We ran r²SCAN+rVV10 on the reaction O-H* + HfCp(NMe2)3 → O-Hf(C5H5)(NMe2)2* + HNMe2 (HfCp(NMe2)3 = (cyclopentadienyl)tris(dimethylamido)hafnium) at a full inhibitor layer of pivalic acid (bound by tBuCOOH + OH* → C5H9O2* + H2O; 3.3 per nm²), less one molecule per cell, on amorphous HfO2 surface bearing 6.7 OH groups per nm² (1.19 nm² cell) (remark: one patch of a glass that a learned potential made) and found that its H–N distance of the forming or breaking bond in the activated complex is 1.34 Å, its Hf–O distance of the forming or breaking bond in the activated complex is 2.30 Å, its O–H distance of the forming or breaking bond in the activated complex is 1.19 Å and its Hf–N distance of the forming or breaking bond in the activated complex is 2.29 Å.